gallium selenide (GaSe), 2D sheet
functional: PBE+D3(BJ)
electron affinity: 3.79 eV